Computed values

MoFeO4F (space group P4/nmm) by HSE06 → calculated least direct gap 3.30 eV
TaSrNa5P4 (space group Cc) by HSE06 → calculated least direct gap 2.17 eV, calculated band gap with spin-orbit coupling 1.98 eV, calculated least direct gap with spin-orbit coupling 2.17 eV
SrMnGe (space group P4/nmm) by HSE06 → calculated least direct gap 0.31 eV
IrGd2Ba3O9 (space group P-3m1) by r²SCAN → calculated least direct gap 0.68 eV, calculated band gap with spin-orbit coupling 0.58 eV